First-principles data

FeAlSn (I4mm)
functional: DFT-HSE06
remark: doubtful: it includes the strain energy of another functional's geometry
heat of formation: 0.27 eV per atom

ordered Mg0.875Zn0.125 (No. 187), uniaxial [1-100] strain of +1%, laterally clamped
functional: HSE12s
calculated electronic band gap: 0.00 eV

CH4N2Te (No. 18), 0.5 GPa
functional: HSE06+D3
calculated E_g (direct): 2.929 eV
directionally averaged hole effective mass (harmonic mean): 0.846 m0

vacancy-ordered double perovskite Rb2SeBr6
functional: DFT-HSE06
stiffness matrix element C44: 6.71 GPa
Hill-averaged Poisson ratio: 0.267
longitudinal sound velocity v_l (polycrystalline): 2.131 km/s
transverse wave speed c_T in a polycrystalline solid: 1.202 km/s
Debye temperature (elastic): 122.3 K